neutral C atom interacting with a neutral P atom in vacuum, lowest electronic state found, relative to the separate atoms
functional: scalar-relativistic ωB97M-V
remark: not checked against measurements
V(r = 0.07 Å): 11625.6 eV
V(r = 0.1 Å): 6895.9 eV
V(r = 0.125 Å): 4848.0 eV
V(r = 0.15 Å): 3588.7 eV
V(r = 0.2 Å): 2182.9 eV
V(r = 0.25 Å): 1431.9 eV

the gas-phase dissociation HfF2(NH2) → HfF2 + NH2
functional: PBE0-D3(BJ)//ωB97X-D3(BJ)
remark: not checked against measurements; the spin-orbit correction may lower a closed shell slightly too much
D_0: 4.53 eV

one added water molecule (whole or as two hydroxyls) in amorphous In-Zn oxide (In:Zn = 1:1), charge 0, as two hydroxyls, with O bonded to Zn at 1.95 Å, Zn at 2.12 Å, In at 2.15 Å, and O bonded to Zn at 2.01 Å, Zn at 2.14 Å, Zn at 2.23 Å
functional: r2SCAN
remark: a learned potential made the glass
highest harmonic vibrational frequency of the defect atoms (host fixed): 3580 cm^-1
Bader charge averaged over those O atoms: -1.28 e

OH adsorbed on the Rh(111) surface precovered with 6.0 × 10^14 Cl atoms/cm², 1.01 nm² cell
functional: r²SCAN+rVV10//rev-vdW-DF2
remark: the same calculation in rev-vdW-DF2 missed its lab check on clean surfaces; the slab's lower magnetic state isn't used
formation energy relative to H₂O(g) and H₂(g): 0.26 eV
adsorption energy relative to that on the clean surface (positive = destabilized): 0.44 eV

CH₃NH₂(a) → CH₃(a) + NH₂(a) on the copper (111) surface
functional: rev-vdW-DF2
remark: not checked against measurements
reaction energy for separately adsorbed reactants and products: 0.69 eV

non-crystalline InGaZnO₄, Zn atom (bonded to 4 O; to 5 O without the defect; 3.55 Å from the defect) at an O vacancy (charge +2; the missing O was bonded to 1 In, 1 Ga and 1 Zn; nearest metals In at 1.7 Å, Zn at 2.1 Å, Zn at 3.0 Å, Ga at 3.1 Å and Ga at 3.4 Å)
functional: r2SCAN
remark: such values missed their lab check; a learned potential made the glass; includes a lasting rearrangement of the glass
QCC C_Q for Zn-67: -24.4 MHz
quadrupolar asymmetry: 0.07

gas-phase dissociation SeMeBr → SeMe + Br
functional: r²SCAN-D4//ωB97X-D3(BJ)
remark: not checked against measurements
D_0: 2.23 eV

an isolated pair of neutral H and Sc atoms, lowest electronic state found, head-on collision, by centre-of-mass energy
functional: scalar-relativistic PBE0
remark: not checked against measurements
internuclear separation at closest approach for E = 1 eV: 1.181 Å
internuclear separation at closest approach for E = 3 eV: 1.076 Å
internuclear separation at closest approach for E = 10 eV: 0.874 Å
internuclear separation at closest approach for E = 30 eV: 0.653 Å
internuclear separation at closest approach for E = 100 eV: 0.4403 Å
internuclear separation at closest approach for E = 300 eV: 0.2757 Å

single Ir adatom on freestanding graphene with a divacancy passivated by 4 H atoms, one per edge atom, where it lands
functional: r²SCAN+rVV10
remark: this method missed its lab check
absolute out-of-plane displacement from the sheet mid-plane: 0.68 Å

gas-phase dissociation Te(OMe)2 → Te(OMe) + OCH3
functional: PBE0-D3(BJ)//ωB97X-D3(BJ)
remark: not checked against measurements
D_0: 2.20 eV

cubic InP in #216, diffusion of the As_P-Va_P complex, path: the lowest for long-range travel, charge +1
functional: HSE06
diffusion barrier: 2.47 eV

non-crystalline In₂O₃, In atom (bonded to 4 O at 2.04 to 2.14 Å), defect-free, quenched sample 3
functional: r²SCAN with semicore states
remark: such values missed their lab check, which had only other elements; a learned potential made the glass
¹¹⁵In quadrupolar coupling constant C_Q: -236 MHz

free-standing (100) slab of polar orthorhombic (Pca21) ZrO₂ with 6 cation layers, polar axis c, at +3% biaxial strain, bare
functional: r²SCAN+rVV10
remark: this method missed its lab check; it may have no barrier to the lower form; only metastable
percentage change from bulk in the separation of cation layers 1 and 2 (labelled from the surface whose vacuum level is higher): 5.7 %
percentage change from bulk in the separation of cation layers 2 and 3 (labelled from the surface whose vacuum level is higher): 0.3 %
percentage change from bulk in the separation of cation layers 3 and 4 (labelled from the surface whose vacuum level is higher): 0.8 %
percentage change from bulk in the separation of cation layers 4 and 5 (labelled from the surface whose vacuum level is higher): 0.8 %
percentage change from bulk in the separation of cation layers 5 and 6 (labelled from the surface whose vacuum level is higher): 0.6 %

gaseous ZnCl(NEtMe), name: chloro(ethylmethylamido)zinc
functional: CCSD(T)//ωB97X-D3(BJ)
remark: not checked against measurements
vertical ionization energy: 8.08 eV
adiabatic ionization energy: 7.89 eV
adiabatic EA: 0.45 eV
vertical detachment energy of the anion: 1.84 eV

SF₆ adsorbed on H-terminated Si(110), with one H on each top Si atom, coverage 0.80 per nm², intact
functional: r²SCAN+rVV10
shortest nonbonded F···Si distance between adsorbate F and surface Si: 3.48 Å
maximum adsorption-induced S–F bond length change: 0.002 Å

c-BAs, Sn_As, in the growth that favours it most, with chemical potentials relative to the elements of -0.16 eV for Sn and 0 eV for As
functional: r²SCAN with HSE06 band edges
remark: not checked against measurements
formation energy at the VBM for charge state 0: 2.88 eV
formation energy at the VBM for charge state -1: 3.12 eV
midgap formation energy: 2.21 eV

gaseous Ru(C2Me2)(CO)3, name: (2-butyne)tricarbonylruthenium
functional: ωB97M-V without VV10//ωB97X-D3(BJ)
molecular dipole moment: 2.54 D

a-Ga-Zn-O (cation ratio Ga:Zn = 5:1), O atom (bonded to 3 Ga; 3.01 Å from the defect) at interstitial H (charge -1; as a hydroxyl; nearest metals Ga at 2.4 Å, Ga at 2.4 Å, Zn at 2.9 Å, Ga at 2.9 Å and Ga at 3.3 Å)
functional: r2SCAN
remark: such values missed their lab check; a learned potential made the glass; metals trap two of the electrons, and in HSE06 such forms are almost never as stable as charge +1
¹⁷O C_Q: -5.62 MHz
quadrupolar asymmetry: 0.72

Mo(110), with half a layer of O in threefold hollows (2×1), O atom (bonded to H and C; donating an H bond to O) of intact adsorbed CF3COOH, coverage 0.89 per nm²
functional: r²SCAN on r²SCAN+rVV10 geometries
remark: at best metastable, as a reacted form is lower
ground-state partial charge on O from Bader analysis: -1.19 e
atoms-in-molecules (AIM) charge on O with the core vacancy present and its charge counted: -0.73 e
adsorbate Bader electron gain in the core-hole state (overstates charge transfer): 0.75

separation of the isolated, weakly bound cluster anion AlH₂(OH₂)⁻ into AlH(OH₂) and H⁻
functional: ωB97M-V//ωB97X-D3(BJ)
remark: not checked against measurements; a structure keeps a stray imaginary mode
dissociation energy (T = 0 K): 2.39 eV

hybrid organosilica glass (SiCOH) with CH₂ substituted for one in four bridging oxygens (simulation cell Si₃₂C₁₆O₄₈H₃₂), one CO2 molecule, at one cell's lowest site, centred 2.9 Å from the nearest atom of the undisturbed glass, closest contact O to H 2.66 Å
functional: rev-vdW-DF2 on r²SCAN+rVV10 geometries
remark: not checked against measurements; the glass is a bond-switching model
incorporation energy relative to the isolated gas species (negative if bound): -0.38 eV

CuAl₂ in #140, Rh_Cu
functional: r2SCAN
defect relaxation volume (192-site supercell): 3.3 Å³
shortest defect–Cu distance: 2.50 Å
net atomic charge of the Rh defect atom from Bader analysis: -3.81 e

the gas-phase dissociation iPrNH2 → CH3CH(CH2)NH2 + H, parent molecule: isopropylamine
functional: ωB97M-V//ωB97X-D3(BJ)
remark: not checked against measurements
D_0: 4.33 eV

elementary step SiHN(CH₃)₂* + * → SiN(CH₃)₂* + H* on Mo₅Si₃(110) with Si termination
functional: harmonic transition-state theory on optB88-vdW//rev-vdW-DF2
remark: the same calculation in rev-vdW-DF2 missed its lab check on barriers
log10 k_fwd (s⁻¹) at 200 °C: 8.5
log10 k_fwd (s⁻¹) at 300 °C: 9.3
log10 k_fwd (s⁻¹) at 400 °C: 9.9
log10 of the reverse rate constant in s⁻¹ at 300 °C, per site at unit coverages: 5.8

aqueous-phase scission of the Si-C linkage by HF in the Si(OSiH₃)(OH)₂-CH₃ cluster representing a low-κ SiCOH dielectric, 3 further explicit waters, etchant at 1 mol/L, an alternative to the lowest path found, associative path
functional: PBE0-D3(BJ)/SMD//B3LYP-D4
remark: this method missed its lab check
Gibbs free energy barrier at 25 °C (largest rise from the reactants or any preceding minimum): 162.9 kJ mol⁻¹

AlSb in #216, H interstitial at the (111) intrinsic stacking fault, charge +1
functional: PBEsol on r²SCAN geometries
remark: not checked against measurements
minimum segregation energy over sites in the planar fault, for the side of the polar fault on which the defect has the lower energy, negative if bound to the fault: -0.034 eV

aqueous conversion of [Zn(CH3O3S)(H2O)5]⁺ (octahedral, singlet, ligand bound by 1 sulfuryl O) to [Zn(CH3O3S)(H2O)4]⁺ (trigonal bipyramidal, singlet, ligand bound by 1 sulfuryl O), balanced by liquid water; ligand, in any protonation state: methanesulfonate
functional: r²SCAN-D4/SMD//B3LYP-D4 with no outer waters
remark: not checked against measurements
standard Gibbs energy change (ΔG°, 25 °C): 12.4 kJ mol⁻¹

quartz (SiO₂) in #154, Pd_Si, net spin 2 μB at charge 0 and 1 μB at charge -1, in a metastable form at charge 0
functional: DD-r²SCAN
remark: a lower state was found; such values missed their lab check
vertical emission energy for radiative electron capture at charge state 0: 5.43 eV
vertical photoionization energy for electron emission from charge state -1: 7.66 eV
photon energy of vertical emission on hole capture at charge -1, if radiative: 2.92 eV
vertical optical ionization energy, hole to the valence band, initial charge state 0: 5.15 eV

Si dangling bond (backed by two O and one Si) with added F near the interface of SiO2 on Si(111), 1.4 Å into the amorphous SiO2 from interface 1
functional: HSE06
remark: one site in one model; the site was built around H, so may be tight; a lower structure may be missing; not checked against measurements
passivation reaction energy referenced to molecular F₂ (EF at Si mid-gap, negative = exothermic): -5.75 eV
HF passivation energy E_pass with 1/2 H₂ evolved (EF = Ev + Eg/2 of Si, exothermic if negative): -2.84 eV

the gas-phase dissociative ionization e⁻ + SiMe3Cl → SiMe2Cl⁺ + CH3 + 2 e⁻
functional: B2GP-PLYP-D3(BJ)//ωB97X-D3(BJ)
remark: not checked against measurements
minimum energy thermochemically required for the reaction at 0 K: 10.54 eV

beta-Si₃N₄ in #176, O_N–P_Si center, in its lowest form at each charge
functional: r2SCAN
remark: the pair may not be bound; not checked against measurements
relaxation volume at charge +2, Fermi level at the top of the valence band: -2.9 Å³
charge-state +2 relaxation volume, Fermi level pinned to the conduction band edge: 1.7 Å³
strain derivative of the defect formation energy, dE_f/dε, for biaxial tension in the (001) plane, q = +2, EF at the VBM: 49 meV/%
lowest slope of formation energy vs. tensile strain among defect orientations, uniaxial stress along [100], charge +2, Fermi level at the valence band maximum: 1 meV/%
maximum strain derivative of the defect formation energy over orientations, uniaxial tension along [100], charge state +2, Fermi level at the VBM: 22 meV/%

the gas-phase reaction Ru(vtms)(CO)4 → Ru(CO)4 + SiMe3(vinyl), vtms: vinyltrimethylsilane
functional: r²SCAN-D4//PBE0-D3(BJ)
remark: this method missed its lab check
reaction enthalpy for bond cleavage at 298 K: 131.4 kJ mol⁻¹